Simulation summary

According to r2SCAN+rVV10, the reaction C3H8(g) → CH(CH3)2* + H* (dissociative adsorption; CH(CH3)2 goes to the In adatom and H to the In rest atom) at an adatom and the nearest rest atom (bare In and bare In) on clean In-adatom InN(0001)-(2×2) surface (1.30 nm² surface cell) has a formed C-In bond length in the final state (FS) of 2.20 Å and a formed H-In bond length in the final state (FS) of 1.86 Å.